DFT results

r2SCAN run on amorphous SiO₂ with one OH group to six Si, containing one interstitial In atom, charge 0, mean over cells' lowest sites (remark: this method missed its lab check; the glass is a bond-switching model) finished: nearest-neighbor distance of In = 1.77 Å
PBEsol run on W (tungsten) (space group Im-3m, no. 229), substitutional In on the W site at the 1/2⟨111⟩ screw dislocation, Burgers vector 1/2⟨111⟩, line along ⟨111⟩, one defect per 8.2 Å of line finished: nearest-neighbor distance of In in the bulk = 2.79 Å, Löwdin atomic charge on In (bulk) = -0.75 e
PBEsol run on Mo (molybdenum) (space group Im-3m, no. 229), substitutional In on the Mo site at an edge dislocation with a ⟨100⟩ Burgers vector, Burgers vector ⟨100⟩, line along ⟨011⟩, glide plane (011), one defect per 8.9 Å of line finished: In nearest-neighbour distance at the dislocation core = 2.92 Å, net charge of In at the dislocation core from Löwdin population analysis = -0.87 e, core-centre distance of the minimum-energy site = 3.1 Å, percentage excess in Voronoi volume at its preferred site in the pristine core = 18.1 %
r2SCAN run on added In atom in a-SiOCN (11% H), charge +1, mean over cells' lowest sites (remark: this method missed its lab check; the glass is a bond-switching model) finished: nearest-neighbor distance of In = 2.46 Å
r2SCAN run on SiC (silicon carbide) (space group P6₃mc, no. 186), In_Si at the Si core of the basal-plane 30° Shockley partial dislocation, 4H polytype, Burgers vector 1/3⟨1-100⟩, line along ⟨11-20⟩, glide plane (0001), core structure: glide set, with its core atoms paired along the line, one defect per 12.3 Å of line finished: In nearest-neighbour distance at the dislocation core (q = -1) = 2.15 Å, Löwdin atomic charge of In at the dislocation core (defect charge state -1) = 0.72 e, lowest-energy site to core center distance (q = -1) = 2.7 Å, excess Voronoi volume of its most stable site in the clean dislocation core, for charge state -1 = 4.3 %
r2SCAN run on interstitial In in amorphous Ta₂O₅, charge +3, mean over cells' lowest sites (remark: this method missed its lab check; a learned potential made the glass) finished: nearest-neighbor distance of In = 2.06 Å
r2SCAN run on one extra In atom in 7% F fluorosilicate glass (SiOF), charge +1, mean over cells' lowest sites (remark: this method missed its lab check; the glass is a bond-switching model) finished: nearest-neighbor distance of In = 2.73 Å
r2SCAN run on one excess In atom in methyl-terminated silicate glass (SiCOH) having 2 methyl groups per 3 Si atoms, charge 0, mean over cells' lowest sites (remark: this method missed its lab check; the glass is a bond-switching model) finished: nearest-neighbor distance of In = 2.94 Å